| Crystal | Case | Method | Remark | ΔE_ads before reaction (negative if bound) [eV] | Reaction energy ΔE, separated reactants → product [eV] |
|---|---|---|---|---|---|
| clean Si(001)-2×1 at an in-plane strain of +1.5% | reaction AsH3(g) → AsH2* + H* (dissociative adsorption) at the two atoms of one dimer (bare Si and bare Si), 2.44 nm² simulation cell | rev-vdW-DF2//r²SCAN+rVV10 | not checked against measurements | -0.86 | -2.32 |